Computed values

r2SCAN+rVV10 shifted to the HSE06 gap predicts that CaSn2Br6 [C2/m] has a refractive index at 589 nm (at 22° from c) of 2.26, a refractive index at 589 nm (at 19° from a) of 2.35 and a refractive index at 589 nm (along b) of 2.37.
r2SCAN+rVV10 shifted to the HSE06 gap gives tantalum diselenide [C2/m] a refractive index at 589 nm (nearly perpendicular to the ab plane) of 2.94, a refractive index at 589 nm (along b) of 4.51 and a refractive index at 589 nm (at 6° from a) of 4.77.
r2SCAN shifted to the HSE06 gap predicts that Ba3ZnSb2O9 [P6_3/mmc] has a refractive index at 589 nm (across c) of 1.97 and a refractive index at 589 nm (along c) of 1.98.
r2SCAN shifted to the HSE06 gap gives Ag2BeSiS4 [I-4] a refractive index at 589 nm (across c) of 2.51 and a refractive index at 589 nm (along c) of 2.43.
r2SCAN+U shifted to the HSE06 gap gives RbMgCrF6 [Imma] a refractive index at 589 nm (along a) of 1.45, a refractive index at 589 nm (along b) of 1.44 and a refractive index at 589 nm (along c) of 1.44.
r2SCAN+rVV10 shifted to the HSE06 gap predicts that C4H7N8NaO3 [P-1] has a refractive index at 589 nm (at 6° from a) of 1.48, a refractive index at 589 nm (nearly perpendicular to the ac plane) of 1.85 and a refractive index at 589 nm (at 17° from c) of 1.95.
r2SCAN+rVV10 shifted to the HSE06 gap gives RbPuGeS3 [P2_1/m] a refractive index at 589 nm (at 26° from c) of 2.30, a refractive index at 589 nm (at 43° from a) of 2.58 and a refractive index at 589 nm (along b) of 3.13.
r2SCAN shifted to the HSE06 gap gives K3LiPb2O6 [C2/m] a refractive index at 589 nm (perpendicular to the ab plane) of 2.00, a refractive index at 589 nm (along b) of 2.10 and a refractive index at 589 nm (along a) of 2.10.
r2SCAN+U shifted to the HSE06 gap gives Rb2U3NbO12 [C2/m] a refractive index at 589 nm (at 52° from a) of 2.04, a refractive index at 589 nm (along b) of 2.05 and a refractive index at 589 nm (at 19° from c) of 2.06.
r2SCAN shifted to the HSE06 gap gives SrBiBS4 [P2_1/m] a refractive index at 589 nm (nearly perpendicular to the ab plane) of 2.90, a refractive index at 589 nm (at 8° from a) of 3.06 and a refractive index at 589 nm (along b) of 3.06.
r2SCAN+rVV10 shifted to the HSE06 gap gives BaPb2GeCl8 [P2/m] a refractive index at 589 nm (at 24° from c) of 2.09, a refractive index at 589 nm (along b) of 2.13 and a refractive index at 589 nm (at 29° from a) of 2.14.
r2SCAN shifted to the HSE06 gap gives RbCr2PaO8 [C2/m] a refractive index at 589 nm (along b) of 2.10, a refractive index at 589 nm (nearly perpendicular to the ab plane) of 2.12 and a refractive index at 589 nm (at 8° from a) of 2.26.
r2SCAN shifted to the HSE06 gap gives Ti2Pt2InSb [I-42d] a refractive index at 589 nm (across c) of 7.28 and a refractive index at 589 nm (along c) of 7.35.
r2SCAN+U+rVV10 shifted to the HSE06 gap predicts that (H3O)Fe(H5O2)F5·2H2O [Pc] has a refractive index at 589 nm (along b) of 1.45, a refractive index at 589 nm (perpendicular to the bc plane) of 1.46 and a refractive index at 589 nm (along c) of 1.47.
r2SCAN+rVV10 shifted to the HSE06 gap gives C9H13N3O3 [P-1] a refractive index at 589 nm (at 51° from a) of 1.55, a refractive index at 589 nm (at 37° from c) of 1.78 and a refractive index at 589 nm (at 42° from a) of 1.85.
r2SCAN shifted to the HSE06 gap gives Li2TaN2F [Pmmn] a refractive index at 589 nm (along a) of 2.77, a refractive index at 589 nm (along b) of 2.70 and a refractive index at 589 nm (along c) of 2.29.